Calculated properties

LaSiN2H [Pca2_1, no. 29] / PBEsol / magnetization M 0.00 μB/atom
Lu5Zr2TiN8 [C2/m, no. 12] / PBEsol / magnetization M 0.00 μB/atom